First-principles data

Formula & Case & Method & Remark & Result \\
\hline
O-precovered Ru(0001) (0.25 ML, hcp sites, 2×2) & surface Ru atom (bonded to 2 H, O and 9 Ru; 1.1 Å below the adsorbate-free surface's top heavy atom) beside reacted AsH3 (split into As (on Ru) and 3 × H (on Ru)), at a coverage of 0.99/nm² & r²SCAN+rVV10 & other products may be lower & shortest Ru-H bond distance 1.93 Å; distance from Ru to its farthest bonded H neighbor 1.94 Å; interatomic distance between bonded Ru and O atoms 2.01 Å; lower end of the Ru–Ru bond-length range 2.62 Å; longest Ru–Ru bond 2.80 Å \\
amorphous InGaZnO4 & O atom (neighbours Zn at 1.89 Å (which has 4 O), Zn at 1.91 Å (3 O), In at 2.07 Å (5 O); 2.46 Å from the defect) at an O vacancy (charge 0; the missing O was bonded to 1 In, 1 Ga and 1 Zn; nearest metals In at 1.4 Å, Ga at 1.6 Å, Zn at 2.3 Å, Zn at 2.8 Å and Zn at 3.0 Å) & LAK with a full core hole on r²SCAN geometries & such values missed their lab check; a learned potential made the glass & change in oxygen K-edge X-ray absorption onset energy from that of the same atom without the defect 0.13 eV; O K-edge NEXAFS centroid shift referenced to the same atom without the defect -0.27 eV \\